Formula & Space group & Method & Remark & Conduction-band effective mass [m₀] \\
\hline
LiBiTi$_{2}$O$_{6}$ & P4mm & r2SCAN+D3(BJ)-ATM & doubtful & 1.05 \\